First-principles data

Crystal; Case; Theory; Remark; Result
gaseous Fe(C2Me2)(CO)3; name: (2-butyne)tricarbonyliron; G0W0@ωB97X-D3(BJ)//ωB97X-D3(BJ); not checked against measurements; "BE of occupied level 13 (levels counted from the highest, degeneracies grouped) 16.3 eV; BE of occupied level 14 (levels counted from the highest, degeneracies grouped) 16.4 eV; BE of occupied level 15 (levels counted from the highest, degeneracies grouped) 18.6 eV; BE of occupied level 16 (levels counted from the highest, degeneracies grouped) 19.1 eV; BE of occupied level 17 (levels counted from the highest, degeneracies grouped) 21.8 eV; BE of occupied level 18 (levels counted from the highest, degeneracies grouped) 23.7 eV"
gaseous PdCpH; name: (cyclopentadienyl)hydridopalladium; G0W0@ωB97X-D3(BJ)//ωB97X-D3(BJ); not checked against measurements; BE of occupied level 13 (levels counted from the highest, degeneracies grouped) 26.8 eV
gaseous La(iPr-fmd); name: (N,N'-diisopropylformamidinato)lanthanum; G0W0@ωB97X-D3(BJ)//ωB97X-D3(BJ); "not checked against measurements; a ground state's spin is unsure"; "BE of occupied level 13 (levels counted from the highest, degeneracies grouped) 15.2 eV; BE of occupied level 14 (levels counted from the highest, degeneracies grouped) 16.6 eV; BE of occupied level 15 (levels counted from the highest, degeneracies grouped) 18.6 eV; BE of occupied level 16 (levels counted from the highest, degeneracies grouped) 18.9 eV; BE of occupied level 17 (levels counted from the highest, degeneracies grouped) 20.2 eV; BE of occupied level 18 (levels counted from the highest, degeneracies grouped) 22.4 eV"
gaseous MoO2Cl2(NHMe2); name: dichloro(dimethylamine)dioxomolybdenum; G0W0@ωB97X-D3(BJ)//ωB97X-D3(BJ); not checked against measurements; "BE of occupied level 13 (levels counted from the highest, degeneracies grouped) 14.9 eV; BE of occupied level 14 (levels counted from the highest, degeneracies grouped) 15.0 eV; BE of occupied level 15 (levels counted from the highest, degeneracies grouped) 16.5 eV; BE of occupied level 16 (levels counted from the highest, degeneracies grouped) 17.2 eV; BE of occupied level 17 (levels counted from the highest, degeneracies grouped) 18.3 eV; BE of occupied level 18 (levels counted from the highest, degeneracies grouped) 22.4 eV"
gaseous CoCp(CO)2; name: dicarbonyl(cyclopentadienyl)cobalt; G0W0@ωB97X-D3(BJ)//ωB97X-D3(BJ); not checked against measurements; "BE of occupied level 13 (levels counted from the highest, degeneracies grouped) 16.0 eV; BE of occupied level 14 (levels counted from the highest, degeneracies grouped) 18.0 eV; BE of occupied level 15 (levels counted from the highest, degeneracies grouped) 18.4 eV; BE of occupied level 16 (levels counted from the highest, degeneracies grouped) 18.5 eV; BE of occupied level 17 (levels counted from the highest, degeneracies grouped) 18.9 eV; BE of occupied level 18 (levels counted from the highest, degeneracies grouped) 22.9 eV"
gaseous Zr(SiH3)(OMe)3; name: trimethoxo(silyl)zirconium; G0W0@ωB97X-D3(BJ)//ωB97X-D3(BJ); not checked against measurements; BE of occupied level 13 (levels counted from the highest, degeneracies grouped) 37.2 eV
gaseous Ga(tBu)2; name: bis(tert-butyl)gallium; G0W0@ωB97X-D3(BJ)//ωB97X-D3(BJ); not checked against measurements; "BE of occupied level 13 (levels counted from the highest, degeneracies grouped) 15.9 eV; BE of occupied level 14 (levels counted from the highest, degeneracies grouped) 17.8 eV; BE of occupied level 15 (levels counted from the highest, degeneracies grouped) 18.0 eV; BE of occupied level 16 (levels counted from the highest, degeneracies grouped) 22.1 eV; BE of occupied level 17 (levels counted from the highest, degeneracies grouped) 25.0 eV; BE of occupied level 18 (levels counted from the highest, degeneracies grouped) 25.2 eV"
gaseous c-C4F7; name: heptafluorocyclobutyl radical; G0W0@ωB97X-D3(BJ)//ωB97X-D3(BJ); not checked against measurements; "BE of occupied level 13 (levels counted from the highest, degeneracies grouped) 20.0 eV; BE of occupied level 14 (levels counted from the highest, degeneracies grouped) 20.8 eV; BE of occupied level 15 (levels counted from the highest, degeneracies grouped) 20.9 eV; BE of occupied level 16 (levels counted from the highest, degeneracies grouped) 21.5 eV; BE of occupied level 17 (levels counted from the highest, degeneracies grouped) 22.1 eV; BE of occupied level 18 (levels counted from the highest, degeneracies grouped) 24.0 eV"